Formula & Space group & Case & Method & Strain averaged over the two transverse directions [%] \\
\hline
FeSb2 & No. 140 & under uniaxial strain of +1% in the [001] direction & PBEsol & -0.196 \\
Ge2BiSbS5 & No. 160 & under uniaxial strain of +1.6% in the [0001] direction & rev-vdW-DF2 & -0.294 \\
Al2NiRu & No. 99 & under uniaxial strain of +0.5% in the [001] direction & PBE & -0.142 \\
NiCoFe2 & No. 123 & under uniaxial strain of -0.5% in the [001] direction & LDA & 0.200 \\
In2NP & No. 156 & under uniaxial strain of +1.6% in the [1-100] direction & PBEsol & -0.519 \\
Al3V3N8 & P-6 & -0.8% uniaxial strain along [1-100] & PBEsol & 0.298 \\
NiTiSi2 & No. 123 & under uniaxial strain of +1% in the [001] direction & PBEsol & -0.286 \\
WC-type VN & - & under uniaxial strain of +2% in the [1-100] direction & PBEsol & -0.376 \\
Cu3AsSe4 & No. 121 & under uniaxial strain of +1.5% in the [001] direction & PBEsol & -0.595 \\
SnCuAg & No. 139 & under uniaxial strain of -2.4% in the [110] direction & PBE & 0.826 \\
Pr2O3 & P-3m1 & +0.5% uniaxial strain along [0001] & PBEsol & -0.121 \\
CdHgS2 & P3m1 & -1% uniaxial strain along [11-20] & PBEsol & 0.366 \\